Simulation summary

SevenNet-l3i5 (machine-learned potential) run on HfTa3O8 in C2/m finished: bulk modulus = 239 GPa
MACE-MPA-0 (machine-learned potential) run on NbTa2O6 in P-3m1 (remark: doubtful: it relaxed to a cell whose proportions differ from the given one's by over 8%) finished: bulk modulus = 297 GPa
PET-OMat-S (machine-learned potential) run on hexagonal Ba3SeTe2 in P-6m2, no. 187 finished: bulk modulus = 29 GPa
MACE-MPA-0 (machine-learned potential) run on trigonal Ge11Sn in P3m1, no. 156 finished: bulk modulus = 69 GPa
rev-vdW-DF2 run on hexagonal phosphorus trichloride in P63, no. 173 finished: bulk modulus = 7 GPa
PBE run on cubic InAlO3 in Pm-3m, no. 221 finished: bulk modulus = 177 GPa
SevenNet-l3i5 (machine-learned potential) run on monoclinic Mg2GeSiN4 in Pc, no. 7 finished: bulk modulus = 157 GPa
MACE-MPA-0 (machine-learned potential) run on monoclinic Sc2OSeTe in Cm, no. 8 (remark: doubtful: the cells may differ in a second way, such as a distortion that only some of them made, so their differences needn't come from the stated change) finished: bulk modulus = 68 GPa